Computed values

With PW6B95-D3(BJ)//ωB97X-D3(BJ), we obtain for the gas-phase protolysis AlH2(CH3) + H2 → AlH3 + CH4 a ΔH of reaction at 298 K of -14.3 kJ/mol.
Calculations on the protolytic elimination of HCl from MoO(OH)2Cl2 + H2O to form MoO(OH)3Cl in the gas phase with r2SCAN-D4//ωB97X-D3(BJ) (remark: the same calculation in ωB97M-V missed its lab check on transition metals' reaction enthalpies) yield a ΔH of reaction at 298 K of 18.8 kJ/mol.
With r2SCAN-D4//ωB97X-D3(BJ), we obtain for the gas-phase exchange reaction Ti(N(CH3)2)4 + SiH2I2 → Ti(N(CH3)2)3I + SiH2IN(CH3)2 (remark: not checked against measurements) a ΔH of reaction at 298 K of -98.7 kJ/mol.
With ωB97M-V//ωB97X-D3(BJ), we obtain for the gas-phase protolysis W(OH)F5 + H2O → W(OH)2F4 + HF (remark: this method missed its lab check on transition metals' reaction enthalpies) a ΔH of reaction at 298 K of 21.4 kJ/mol, a Gibbs free energy change for the reaction at 100 °C and 1 bar of 24.3 kJ/mol, a Gibbs free energy change for the reaction at 200 °C and 1 bar of 24.5 kJ/mol, a Gibbs free energy change for the reaction at 300 °C and 1 bar of 24.5 kJ/mol and a Gibbs free energy change for the reaction at 400 °C and 1 bar of 24.3 kJ/mol.
With r2SCAN-D4//ωB97X-D3(BJ), we obtain for the gas-phase silylation Ir(acac)(COD) + SiH2Cl2 → Ir(SiHCl2)(COD) + Hacac (Hacac: acetylacetone (enol), acac: acetylacetonate, cod: 1,5-cyclooctadiene) (remark: not checked against measurements; an atom bridges the metal and another atom in the product) a ΔH of reaction at 298 K of 101.7 kJ/mol.
Calculations on the protolytic elimination of HCl from Ta(CH3)3(OH)Cl + H2O to form Ta(CH3)3(OH)2 in the gas phase with PW6B95-D3(BJ)//ωB97X-D3(BJ) (remark: the same calculation in ωB97M-V missed its lab check on transition metals' reaction enthalpies) yield a ΔH of reaction at 298 K of 20.5 kJ/mol.
With r2SCAN-D4//ωB97X-D3(BJ), we obtain for the protolytic elimination of HBr from WBr5 + CH3OH to form W(CH3O)Br4 in the gas phase (remark: the same calculation in ωB97M-V missed its lab check on transition metals' reaction enthalpies; strong spin-orbit coupling is left out) a ΔH of reaction at 298 K of -42.8 kJ/mol.
With PW6B95-D3(BJ)//ωB97X-D3(BJ), we obtain for the gas-phase protolysis RhH(CO)4 + PH3 → Rh(PH2)(CO)4 + H2 (remark: the same calculation in ωB97M-V missed its lab check on transition metals' reaction enthalpies) a ΔH of reaction at 298 K of 1.1 kJ/mol.
With ωB97M-V//ωB97X-D3(BJ), we obtain for the gas-phase protolysis Hf(N(CH3)2)3Cp + HI → Hf(N(CH3)2)3I + CpH (remark: this method missed its lab check on transition metals' reaction enthalpies) a ΔH of reaction at 298 K of -25.0 kJ/mol, a Gibbs free energy change for the reaction at 100 °C and 1 bar of -35.9 kJ/mol, a Gibbs free energy change for the reaction at 200 °C and 1 bar of -38.4 kJ/mol, a Gibbs free energy change for the reaction at 300 °C and 1 bar of -40.6 kJ/mol and a Gibbs free energy change for the reaction at 400 °C and 1 bar of -42.6 kJ/mol.
With PBE0-D3(BJ)//ωB97X-D3(BJ), we obtain for WOF4 + H2S → W(OH)(SH)F4 (addition, gas phase) (remark: not checked against measurements) a ΔH of reaction at 298 K of 21.6 kJ/mol.
Calculations on the gas-phase insertion AlF3 + SiHCl → Al(SiHClF)F2 with r2SCAN-D4//ωB97X-D3(BJ) yield a ΔH of reaction at 298 K of -163.7 kJ/mol.
With r2SCAN-D4//ωB97X-D3(BJ), we obtain for the gas-phase oxidative addition Ru(chd)(CO)2 + GeH4 → RuH(GeH3)(chd)(CO)2 (chd: 1,3-cyclohexadiene) (remark: the same calculation in ωB97M-V missed its lab check on transition metals' reaction enthalpies; a species has a lower, rearranged form) a ΔH of reaction at 298 K of -102.7 kJ/mol.
Calculations on the gas-phase abstraction Rh(EtCp)(CO)2 + O → Rh(cyclo[C(CHCH3)CHCHCHCH])(CO)2 + OH with ωB97M-V//ωB97X-D3(BJ) (remark: this method missed its lab check on transition metals' reaction enthalpies) yield a ΔH of reaction at 298 K of -60.3 kJ/mol, a Gibbs free energy change for the reaction at 100 °C and 1 bar of -72.4 kJ/mol, a Gibbs free energy change for the reaction at 200 °C and 1 bar of -75.7 kJ/mol, a Gibbs free energy change for the reaction at 300 °C and 1 bar of -79.1 kJ/mol and a Gibbs free energy change for the reaction at 400 °C and 1 bar of -82.5 kJ/mol.
Calculations on gas-phase ligand exchange between Mo(CH3)F5 and Al(CH3)3 to form Mo(CH3)2F4 and Al(CH3)2F with ωB97M-V//ωB97X-D3(BJ) (remark: not checked against measurements) yield a ΔH of reaction at 298 K of -109.8 kJ/mol, a Gibbs free energy change for the reaction at 100 °C and 1 bar of -112.8 kJ/mol, a Gibbs free energy change for the reaction at 200 °C and 1 bar of -113.9 kJ/mol, a Gibbs free energy change for the reaction at 300 °C and 1 bar of -115.2 kJ/mol and a Gibbs free energy change for the reaction at 400 °C and 1 bar of -116.5 kJ/mol.
Calculations on the gas-phase oxidative addition Mo(EtCp)2 + CH4 → MoH(EtCp)2(CH3) with PW6B95-D3(BJ)//ωB97X-D3(BJ) (remark: the same calculation in ωB97M-V missed its lab check on transition metals' reaction enthalpies) yield a ΔH of reaction at 298 K of -17.9 kJ/mol.
With ωB97M-V//ωB97X-D3(BJ), we obtain for the bimolecular oxidative-addition reaction between MoCl4(g) and Cl2(g) producing MoCl6(g) (remark: this method missed its lab check on transition metals' reaction enthalpies) a ΔH of reaction at 298 K of -0.4 kJ/mol, a Gibbs free energy change for the reaction at 100 °C and 1 bar of 66.9 kJ/mol, a Gibbs free energy change for the reaction at 200 °C and 1 bar of 84.9 kJ/mol, a Gibbs free energy change for the reaction at 300 °C and 1 bar of 102.7 kJ/mol and a Gibbs free energy change for the reaction at 400 °C and 1 bar of 120.3 kJ/mol.
Calculations on the gas-phase oxidative addition Mo(CH2CHCH2)Cp(CO) + HI → MoH(CH2CHCH2)CpI(CO) with PW6B95-D3(BJ)//ωB97X-D3(BJ) (remark: the same calculation in ωB97M-V missed its lab check on transition metals' reaction enthalpies; the path may end in a higher isomer of the product) yield a ΔH of reaction at 298 K of -156.3 kJ/mol.
With r2SCAN-D4//ωB97X-D3(BJ), we obtain for the gas-phase protolysis MoO2(NH2)Br + NH3 → MoO2(NH2)2 + HBr (remark: the same calculation in ωB97M-V missed its lab check on transition metals' reaction enthalpies) a ΔH of reaction at 298 K of 67.6 kJ/mol.
With r2SCAN-D4//ωB97X-D3(BJ), we obtain for the vapour-phase ligand metathesis SiH2(CH3)(N(CH3)2) + AlH3 → SiH3N(CH3)2 + AlH2(CH3) (remark: not checked against measurements) a ΔH of reaction at 298 K of 0.8 kJ/mol.
With CCSD(T)//ωB97X-D3(BJ), we obtain for RuO4 + GeH4 → RuO2(GeH3O)(OH) (addition, gas phase) (remark: not checked against measurements) a ΔH of reaction at 298 K of -222.6 kJ/mol.
With ωB97M-V//ωB97X-D3(BJ), we obtain for the gas-phase protolysis SiHCl3 + CH3C(O)OH → SiCl3OC(CH3)(O) + H2 a ΔH of reaction at 298 K of -78.9 kJ/mol, a Gibbs free energy change for the reaction at 100 °C and 1 bar of -59.7 kJ/mol, a Gibbs free energy change for the reaction at 200 °C and 1 bar of -54.5 kJ/mol, a Gibbs free energy change for the reaction at 300 °C and 1 bar of -49.6 kJ/mol and a Gibbs free energy change for the reaction at 400 °C and 1 bar of -44.9 kJ/mol.
With CCSD(T)//ωB97X-D3(BJ), we obtain for gas-phase ligand exchange between Hf(C2H5)F3 and Zn(C2H5)2 to form Hf(C2H5)2F2 and Zn(C2H5)F (remark: not checked against measurements) a ΔH of reaction at 298 K of 119.2 kJ/mol.
Calculations on Ir(hfac)(CO) + Si2H6 → Ir(SiH3)2(hfac)(CO) (gas phase, oxidative addition) (hfac: hexafluoroacetylacetonate) with r2SCAN-D4//ωB97X-D3(BJ) (remark: the same calculation in ωB97M-V missed its lab check on transition metals' reaction enthalpies) yield a ΔH of reaction at 298 K of -295.3 kJ/mol.
With r2SCAN-D4//ωB97X-D3(BJ), we obtain for the gas-phase protolysis WBr5 + CH3CH2OH → W(CH3CH2O)Br4 + HBr (remark: the same calculation in ωB97M-V missed its lab check on transition metals' reaction enthalpies; strong spin-orbit coupling is left out) a ΔH of reaction at 298 K of -49.7 kJ/mol.